Computed values

formula, space group, system, functional, remark, result
amorphous InZnO_x (In/Zn = 5/1), -, "In atom (bonded to 5 O; 3.14 Å from the defect) at interstitial H (charge -1; as a hydroxyl; nearest metals In at 2.4 Å, In at 2.6 Å, In at 2.6 Å, In at 2.9 Å and In at 3.0 Å)", DFT (r2SCAN), "such values missed their lab check, which had only other elements; a learned potential made the glass; it may ionize in a larger cell; metals trap two of the electrons, and in HSE06 such forms are almost never as stable as charge +1; includes a lasting rearrangement of the glass", quadrupole coupling C_Q of ¹¹⁵In 252 MHz; field-gradient asymmetry η 0.65
"isolated Rh atom on defective free-standing ML 1T-PtS₂ (one V_S, upper S sublayer)", -, where it lands from below, r²SCAN+rVV10, this method missed its lab check, height above the sheet's mid-plane -2.40 Å
Ru₂Si, "Pnma, No. 62", "randomly distributed Ru vacancies, 6.2 per 100 lattice sites, or 9% of the Ru sites", DFT (PBEsol), -, "root-mean-square displacement of the atoms from their lattice sites 0.23 Å; largest principal strain against the perfect crystal at equal volume (in any cell, uncertain by up to 2 points) 2.9 %"
the reaction cyclo[CH2CH2CH2CH2CHCH]* → cyclo[CH2CH2CH2CHCHCH]* + H* on N/Ti-terminated TiN(100), -, -, RPBE//rev-vdW-DF2, "the reactant is unbound in this method, so this means little", activation barrier from the adsorbed reactant 1.55 eV